At the HISS level, a nearest-neighbor Hᵢ–V_{O} pair in HfZrO₄ (Pc) (1Hf+2Zr-coordinated O site (mean 2.11 Å), net spin polarization 1 μB in the -2 charge state and 0 μB in the -3 charge state) (remark: a lower electronic state was found; the host also self-traps holes; such values missed their lab check) shows a photon energy of vertical emission on hole capture at charge -3, if radiative of 5.06 eV.
According to r2SCAN+rVV10, wurtzite AlN with 8.33% Li and 16.7% Si on the cation sublattice (stress-free, one Al₃₆Si₈Li₄N₄₈ SQS, homogeneous ferroelectric reversal along the path through the layered-hexagonal nonpolar reference) (remark: this method missed its lab check; real films switch at far lower fields) has a forward intrinsic coercive field (maximum-slope estimate from the switching path) of 35.3 MV/cm and an Ec,int from the path's maximum slope, backward direction of 34.0 MV/cm.
According to r2SCAN+rVV10, ferroelectric orthorhombic (Pca2_1) Hf₀.₅Zr₀.₅O₂(111) sandwiched between short-circuited Rh(111) electrodes (6 cation planes thick, ordered alloy, fcc Rh strained to fit the film, abrupt single-domain model, polarization counted from cubic fluorite, with 1 O added for each outermost cation at its top interface, at the top electrode) (remark: this method missed its lab check; includes any change in the interface's bonding) has a switching-induced shift of the electron injection barrier (P away from minus toward the electrode) of -0.13 eV and a screening length λ_eff of -0.018 Å.
At the r2SCAN meta-GGA level, Hf on Ga's site next to a vacancy of O in β-Ga2O3 (C2/m) (on the Ga site with 6 O neighbours at a mean 2.00 Å and the O site with 4 Ga neighbours at a mean 2.01 Å, net spin 1 μB at charge +2 and 0 μB at charge +1, in a metastable form at charge +2 and +1) (remark: one charge is never the lowest (negative U); the pair isn't bound at some charges; this method missed its lab check) shows a (2+/1+) level relative to the valence band maximum of 1.43 eV and a (2+/1+) level's depth below the conduction band minimum of 1.59 eV.
At the G0W0@ωB97X-D3(BJ)//ωB97X-D3(BJ) level, gaseous SnH2(NHMe2) (name: (dimethylamine)dihydridotin) (remark: not checked against measurements) shows a negative of the energy of occupied level 2 relative to vacuum, counted from the highest, degenerate levels grouped of 9.9 eV, a negative of the energy of occupied level 3 relative to vacuum, counted from the highest, degenerate levels grouped of 11.0 eV, a negative of the energy of occupied level 4 relative to vacuum, counted from the highest, degenerate levels grouped of 14.2 eV, a negative of the energy of occupied level 5 relative to vacuum, counted from the highest, degenerate levels grouped of 14.6 eV, a negative of the energy of occupied level 6 relative to vacuum, counted from the highest, degenerate levels grouped of 15.0 eV and a negative of the energy of occupied level 7 relative to vacuum, counted from the highest, degenerate levels grouped of 16.3 eV.
At the r2SCAN meta-GGA level, Moᵢ migration in Ta₄N₃ (I4/mmm) (NaCl-derived structure with ordered structural vacancies) (remark: not checked against measurements; the ideal crystal is unstable in this method; a lower path may be missing) shows a 3D migration barrier of 2.55 eV and a highest saddle-point energy along the Mo diffusion path relative to bulk Mo of 10.92 eV.
According to r2SCAN+rVV10, Pt(MeCp)Me3 adsorbed on fluorinated rutile TiO2(110), with 5.2 terminal F and 5.2 bridging F per nm² (coverage 0.87 per nm², intact) (remark: not checked against measurements; the gap nearly closes, so it's sensitive to the cell and method; depends on the slab's thickness; the surface is metastable, as it has a lower form) has an adsorption energy (negative if bound) of -0.93 eV.
According to r2SCAN meta-GGA, an In atom (bonded to 5 O and 1 H; to 5 O without the defect; 2.18 Å from the defect) at interstitial H (charge -1; as H on metal; nearest metals Ga at 1.7 Å, Zn at 2.2 Å, In at 2.2 Å, Zn at 2.8 Å and In at 3.1 Å) in amorphous mixed oxide of indium, gallium and zinc in the atomic proportions 1:1:2 (remark: such values missed their lab check, which had only other elements; a learned potential made the glass; usually not the lowest form at this charge) has a ¹¹⁵In nuclear quadrupole coupling constant (C_Q) of -177 MHz and a η (EFG) of 0.57.
According to PBEsol on r2SCAN+rVV10 geometries, perovskite BaTiO3 with 1 Nd for Ba and 1 Al for Ti in 8 formula units (one quasi-random cell, stress-free, space group R3m, pseudocubic axes a ≤ b ≤ c) (remark: not checked against measurements) has an average Born effective charge of Ti along the a axis of 6.40 e, a ⟨Z*bb⟩ of Ti of 6.40 e, a mean cc component of the Born effective charge tensor of Ti of 6.40 e, an average Born effective charge of Al along the a axis of 4.01 e, a ⟨Z*bb⟩ of Al of 4.01 e and a mean cc component of the Born effective charge tensor of Al of 4.01 e.
At the PBEsol on rescaled r2SCAN geometries level, the point defect Arᵢ in RhSi (Pnma) (kick-out configuration with Ar on the Si site, P_Ar = 1 bar, in the absence of compound formation) (remark: not checked against measurements; the small cell strains the interstitial, raising its energy) shows a log₁₀ solubility of Ar (Ar/host atomic ratio) at 100 °C of -129.5, a log₁₀ solubility of Ar (Ar/host atomic ratio) at 400 °C of -75.0 and a log₁₀ solubility of Ar (Ar/host atomic ratio) at 800 °C of -49.7.
At the rev-vdW-DF2 level, the reaction Ir(cod)(Cp)* → Ir(Cp)* + cod* on Ir(211) precovered with 7.7 NH per nm² (1.82 nm² cell, cod: 1,5-cyclooctadiene) (remark: DFT didn't follow the whole path) shows a breaking Ir-C bond distance at the TS of 2.09 Å, a TS imaginary mode frequency with a frozen slab (absolute value) of 104 cm-1, a transition-state net Bader charge of the adsorbate of -0.02 e and an E_ZPE(TS) − E_ZPE(IS) of -0.07 eV.
At the RPBE level, cobalt interfacial diffusion at the coincidence-lattice interface of Rh(111) against Si₃N₄(0001) in its β phase (25:3 lattice match, 30° rotation, strains of 2% and 2% in Si₃N₄) (remark: the same calculation in r2SCAN missed its lab check; an idealized interface) shows an energy of the segregated solute minus that at its most stable site in bulk Rh of -0.23 eV.
At the harmonic transition-state theory on r2SCAN+rVV10//rev-vdW-DF2 level, SiBr₃Cl_ad → SiBr₃_ad + Cl_ad on the (010) facet of ScSi terminated by both Sc and Si (axis lengths c < a < b) (remark: the same calculation in rev-vdW-DF2 missed its lab check on barriers; the path may rise further; it probably has a faster way to split; only an estimate, as no saddle converged; further bonds break past the saddle) shows a log10 k_fwd (s⁻¹) at 200 °C of 12.2, a log10 k_fwd (s⁻¹) at 300 °C of 12.2, a log10 k_fwd (s⁻¹) at 400 °C of 12.2, a log10 of the reverse reaction rate per site in s⁻¹ at unit coverages and 300 °C of -0.4 and a log10 of the reaction probability per incident gas molecule at 300 °C of 0.0.
According to r2SCAN meta-GGA, the point defect Se_{Zn} in zinc-blende ZnSe (F4̄3m) (M_tot = 0 μ_B at q = +2, M_tot = 1 μ_B at q = +1) (remark: a lower electronic state was found; the carrier changes its orbital on the way; one charge would lose its carrier to a band; such barriers missed their lab check, and real ones can be far lower) has an activation barrier for capture of an electron at charge +2, Marcus model of 0.61 eV, a classical hole capture barrier at charge +1 from the configuration coordinate diagram of 0.24 eV and an Eb (Marcus), hole capture, q = +1 of 0.22 eV.
According to r2SCAN meta-GGA, an In atom (bonded to 5 O; 2.98 Å from the defect) at an O vacancy holding two H (charge 0; as two H on metals; the missing O was bonded to 2 In and 1 Zn; nearest metals Zn at 1.9 Å, In at 2.2 Å, In at 2.4 Å, Zn at 3.2 Å and In at 3.4 Å) in amorphous indium-zinc oxide (5:1 In:Zn) (remark: not checked against measurements; a learned potential made the glass; the structure isn't a minimum in HSE06; with the core hole its sign may differ) has an initial-state chemical shift of the In 1s binding energy from its mean in the defect-free film of -0.25 eV and an initial-state ΔBE(In 1s) vs. the same atom without the defect of -0.01 eV.
According to rev-vdW-DF2, the reaction Co(CO)₄* → Co(CO)₃* + CO* on Al/Co-terminated CoAl(110) precovered with 2.2 CH₃CH(CH₂)CH₃ per nm² (surface cell area 0.91 nm²) (remark: this method missed its lab check on clean surfaces' barriers; it may split as it lands) has a barrier height from the adsorbed reactant to the transition state of 0.04 eV.
At the r2SCAN + T-matrix and Boltzmann transport level, the point defect Si_{Zn} in cubic ZnTe (q = 0, Si displaced into an interstitial–vacancy-like geometry, n_def = 1 × 10²⁰ cm⁻³) (remark: this method missed its lab check) shows a lattice thermal conductivity κL at 200 K of 13.6 W/m-K, a lattice thermal conductivity κL at 400 K of 8.05 W/m-K and a lattice thermal conductivity κL at 600 K of 5.60 W/m-K.
At the HSE06 on r2SCAN geometries level, a Zn atom (bonded to 4 O; 3.99 Å from the defect) at an O vacancy holding one H (charge -1; as H on metal; the missing O was bonded to 1 Ga and 3 Zn; nearest metals Zn at 1.6 Å, Zn at 2.2 Å, Zn at 2.2 Å, Ga at 2.3 Å and Zn at 3.3 Å) in amorphous gallium-zinc oxide (1:5 Ga:Zn) (remark: such values missed their lab check; a learned potential made the glass; it may ionize in a larger cell; metals trap two of the electrons, and in HSE06 such forms are almost never as stable as charge +1) shows a nuclear quadrupole coupling constant C_Q of ⁶⁷Zn of -23.2 MHz.
At the PBEsol ΔSCF on r2SCAN+rVV10 geometries level, a surface Cu atom (bonded to 9 Cu, and to Si of the adsorbate; level with the adsorbate-free surface's top heavy atom) beside reacted SiH2Br2 (split into BrH2Si (on Cu) and Br (on Cu)) on clean Cu(111) (θ = 1.14 nm⁻²) (remark: its lab check passed, but had no case like this; other products may be lower) shows a Cu 2p3/2 core-level binding energy relative to EF (calibrated against one experimental peak) of 933.07 eV and a Cu 2p3/2 binding energy shift relative to the substrate peak of 0.26 eV.
According to rev-vdW-DF2 on r2SCAN+rVV10 geometries, one triplet O2 molecule in CaMgSi₂O₆ glass (lowest-energy site in one cell, centered 2.03 Å from the nearest atom of the pristine glass, shortest O–O contact 2.62 Å) (remark: not checked against measurements; a learned potential made the glass; bonds of the glass change; the search can miss sites where the gas takes an electron or reacts) has an E_sol (vs. free gas, < 0 if bound) of 0.57 eV.
According to harmonic transition-state theory on optB88-vdW//rev-vdW-DF2, the reaction Mo((CH3)3CN)2(N(CH3)2)2* → Mo((CH3)3CN)2(CH3NCH2)(N(CH3)2)* + H* on Mo(321) precovered with 9.0 NH per nm² (1.67 nm² cell) (remark: the same calculation in rev-vdW-DF2 missed its lab check on clean surfaces' barriers; the layer rearranges into a higher form than its reference, and a lower one may exist; the search may have missed a lower arrangement of the layer; any barrier to entering the layer is left out; may be too fast, as any rise to the separated fragments isn't counted) has a base-10 logarithm of the reaction probability per incident gas molecule at 300 °C, if not blocked by the layer of 0.0.
At the HSE06 on r2SCAN geometries level, an O atom (bonded to 1 In and 2 Ga; 3.20 Å from the defect) at an O vacancy (charge +2; the missing O was bonded to 2 In and 1 Ga; nearest metals In at 2.3 Å, In at 2.4 Å, Ga at 3.3 Å, In at 3.4 Å and In at 3.6 Å) in amorphous indium-gallium oxide (1:1 In:Ga) (remark: such values missed their lab check; a learned potential made the glass) shows a ¹⁷O quadrupolar coupling constant C_Q of 4.68 MHz.
At the r2SCAN meta-GGA level, a Zn atom (bonded to 4 O; 3.12 Å from the defect) at an O vacancy (charge +2; the missing O was bonded to 1 In and 3 Zn; nearest metals Zn at 2.3 Å, Zn at 2.3 Å, Zn at 2.5 Å, In at 2.5 Å and Zn at 3.1 Å) in amorphous indium-zinc oxide (1:3 In:Zn) (remark: not checked against measurements; a learned potential made the glass; includes a lasting rearrangement of the glass; without the cell's charged background, about 0.2 eV higher per unit of positive charge; with the core hole its sign may differ) shows an initial-state chemical shift of the Zn 1s binding energy from its mean in the defect-free film of -0.05 eV and an initial-state ΔBE(Zn 1s) vs. the same atom without the defect of -0.07 eV.
At the r2SCAN meta-GGA level, a nearest-neighbor Hᵢ–V_{As} pair in cubic GaAs (charge 0, Cs symmetry, atom: the defect's H, with 1 Ga as neighbours) (remark: the cell may be too small) shows a largest principal self-force constant with all other atoms frozen of 11.8 eV/Å², an intermediate principal value of the onsite force-constant tensor Φii (all other atoms clamped) of 1.02 eV/Å², a self-force constant along the softest principal axis with the rest of the lattice frozen of 0.88 eV/Å² and an EZP(H) − EZP(D) in the harmonic approximation of 50 meV.
According to DFT (PBEsol), Ti randomly substituted for W in W (Im3̄m) (concentration of 12.0 per 100 host sites) has a minimum Ti–Ti nearest-neighbor distance of 2.73 Å, a d_min(Ti–W) of 2.70 Å and a minimum W–W nearest-neighbor distance of 2.68 Å.
At the LAK on r2SCAN geometries level, an O atom (bonded to 1 In and 3 Zn; to 1 In and 4 Zn without the defect; 2.29 Å from the defect) at an O vacancy (charge +2; the missing O was bonded to 4 Zn; nearest metals Zn at 1.9 Å, Zn at 1.9 Å, Zn at 2.1 Å, Zn at 2.3 Å and Zn at 3.4 Å) in amorphous indium-zinc oxide (1:5 In:Zn) (remark: such values missed their lab check; a learned potential made the glass; includes a lasting rearrangement of the glass; the sign means little, as η is near 1) shows a ¹⁷O quadrupolar coupling constant C_Q of -2.80 MHz.
At the r2SCAN meta-GGA level, an O atom (bonded to 2 In and 2 Zn; 3.88 Å from the defect) at interstitial H (charge -1; as H on metal; nearest metals Zn at 1.6 Å, In at 2.2 Å, Zn at 2.4 Å, Zn at 3.1 Å and In at 3.3 Å) in amorphous indium-zinc oxide (1:2 In:Zn) (remark: such values missed their lab check; a learned potential made the glass; usually not the lowest form at this charge) shows a ¹⁷O quadrupolar coupling constant C_Q of -1.26 MHz and a η (EFG) of 0.60.
According to r2SCAN meta-GGA, interstitial B near the interface of SiO2 on Si3N4 (1.1 Å into the amorphous Si3N4 from interface 2, bonded to 1 N + 2 O at charge +3, bonded to 1 N + 1 O + 1 Si at charge -1) (remark: one site in one model; includes a wider rearrangement of the stack; not converged with the cell's size; the same calculation in HSE06 missed its lab check) has an effective U for charge state 0 of -1.64 eV.
According to HSE06-D3(BJ) on r2SCAN+rVV10 geometries, a single Si atom with free-standing divacancy-containing graphene (remark: barely checked against measurements; bonds of the sheet break open) has an energy of the deepest site relative to adsorption on the pristine sheet of -7.93 eV.
At the LAK on r2SCAN geometries level, an O atom (bonded to 2 Ga and 1 Zn; 3.44 Å from the defect) at interstitial H (charge -1; as H on metal; nearest metals Ga at 1.6 Å, Zn at 1.9 Å, Ga at 3.0 Å, Ga at 3.3 Å and Ga at 3.6 Å) in amorphous gallium-zinc oxide (2:1 Ga:Zn) (remark: such values missed their lab check; a learned potential made the glass; usually not the lowest form at this charge; includes a lasting rearrangement of the glass) shows a ¹⁷O quadrupolar coupling constant C_Q of 4.73 MHz.
At the PBEsol on HSE06 geometries level, a nearest-neighbor Zr_{Al}–C_{Al} pair in corundum (Al₂O₃) (charge +1, spin 1/2, about C3 symmetry, nucleus: Zr with 6 O at 2.00 to 2.10 Å, part of the defect, 3.07 Å from the atom with the most spin) (remark: this charge is never the stable one; the isotropic part is numerically unsure by about 3 MHz; the isotropic part lacks core polarization) shows an a_iso(⁹¹Zr) of 3.88 MHz.
According to PBEsol ΔSCF on HSE06 geometries, an O atom (bonded to 3 Al at 1.73 to 1.82 Å; 3.3 Å from the defect's centre; 4.1 Å into the amorphous Al2O3 from the interface) at an O vacancy with 2 N in place of 2 O beside it (charge +5; spin moment 1 μB; 0.9 Å into the amorphous Al2O3 from the interface) in a stack of a-Al₂O₃ on a-InGaZn₄O₇ (remark: atoms' shifts narrowly missed their lab check; one small model of the interface; the mean of any spin-split line; includes a wider rearrangement of the stack; atoms move off their sites) has an O 1s BE shift (reference: mean peak position inside the amorphous Al₂O₃, defect absent) of 1.50 eV.